Calculated properties

| crystal | symmetry | case | method | result |
|---|---|---|---|---|
| ordered In₀.₄Ga₀.₄Al₀.₂Sb | C222₁, No. 20 | +1% biaxial strain in the (001) plane, other dimensions held | DFT-HSE06 | calculated energy gap 0.6 eV |
| Zn₂Pb₅Se₂Te₅ | R3m, No. 160 | on the lattice of Pb5Cd2Se2Te5 | DFT-r2SCAN | mean nearest-neighbour (NN) spacing 2.956 angstrom; mean bond length between the Zn site and its 6 nearest neighbours 3.014 angstrom |
| Al₃Ir₃Si | R3̄m, No. 166 | - | HISS | density of states within about 0.2 eV of the Fermi energy 0.318 states/eV per atom; modulus of rigidity (Hill average) 96.62 GPa; Hill-averaged Young's modulus 254.2 GPa; stiffness matrix element C11 384.9 GPa; stiffness matrix element C12 180.6 GPa; stiffness matrix element C13 140.4 GPa |
| TaZrSi | P6̄2m, No. 189 | - | DFT-r2SCAN | E_f -0.7 eV atom⁻¹ |